SevenNet-0 (machine-learned potential) run on K3Br2I in P-6m2, no. 187 finished: lowest zone-center optical phonon frequency (negative if imaginary) = 34.19 cm⁻¹
r2SCAN+rVV10 run on graphite (C) in P63/mmc, no. 194, (0001) in-plane biaxial strain of +0.5% finished: lowest zone-center optical phonon frequency (negative if imaginary) = 46.46 cm⁻¹
GFN1-xTB (tight binding) run on Nb4S6SeTe in P3m1 finished: lowest zone-center optical phonon frequency (negative if imaginary) = -31.56 cm⁻¹
DFT (PBE) run on TaAlPb2O6 in P4/mmm, no. 123, (001) in-plane biaxial strain of -0.5% finished: lowest zone-center optical phonon frequency (negative if imaginary) = 24.48 cm⁻¹, mean electronic dielectric constant ε∞ = 6.582, orientationally averaged refractive index in the long-wavelength limit = 2.565